rhombohedral Al5Zn12Y2 (R-3m)
functional: DFT-r2SCAN
ρλ along the worst axis: 19.3 ×10⁻¹⁶ Ω m²

tetragonal Co3Fe2 (I4/mmm)
functional: DFT-r2SCAN
ρλ along the worst axis: 12.0 ×10⁻¹⁶ Ω m²
spin polarization P of the electric current: 76 %

tetragonal BiHf2Sc2Sb (I4mm)
functional: DFT-r2SCAN
ρλ along the worst axis: 21.9 ×10⁻¹⁶ Ω m²

tetragonal AlInTiZr (P4mm)
functional: DFT-r2SCAN
ρλ along the worst axis: 39.7 ×10⁻¹⁶ Ω m²

Sr2PdAuN (P4/mmm)
functional: DFT-r2SCAN
ρλ along the worst axis: 38.6 ×10⁻¹⁶ Ω m²

orthorhombic OsCoCe (Imma)
functional: DFT-r2SCAN
ρλ along the worst axis: 21.3 ×10⁻¹⁶ Ω m²
spin polarization P of the electric current: 34 %

IrInGa2 (Cmcm)
functional: DFT-r2SCAN
ρλ along the worst axis: 35.9 ×10⁻¹⁶ Ω m²

tetragonal ZnAuBaGe2 (I-4m2)
functional: DFT-r2SCAN
ρλ along the worst axis: 20.2 ×10⁻¹⁶ Ω m²

tetragonal Al3Au4AgSr2 (P-4m2)
functional: DFT-r2SCAN
ρλ along the worst axis: 25.6 ×10⁻¹⁶ Ω m²

SrCaRu2Ge2 (P4mm)
functional: DFT-r2SCAN
ρλ along the worst axis: 150 ×10⁻¹⁶ Ω m²

tetragonal NiTi4Zr (P4/mmm)
functional: DFT-r2SCAN
ρλ along the worst axis: 16.3 ×10⁻¹⁶ Ω m²

hexagonal GaAuPd (P-62m)
functional: DFT-r2SCAN
ρλ along the worst axis: 17.6 ×10⁻¹⁶ Ω m²

WNiPt3 (C2/c)
functional: DFT-r2SCAN
ρλ along the worst axis: 20.6 ×10⁻¹⁶ Ω m²

MgTiCo2 (P4/mmm)
functional: DFT-r2SCAN
ρλ along the worst axis: 49.8 ×10⁻¹⁶ Ω m²

orthorhombic AlRh6Mn5 (Immm)
functional: DFT-r2SCAN
ρλ along the worst axis: 22.9 ×10⁻¹⁶ Ω m²

tetragonal Sn2GaCa (P4/mmm)
functional: DFT-r2SCAN
ρλ along the worst axis: 13.3 ×10⁻¹⁶ Ω m²